- Cs4As3Cl3 (Cm): r2SCAN cell volume per atom 42.3 Å³ per atom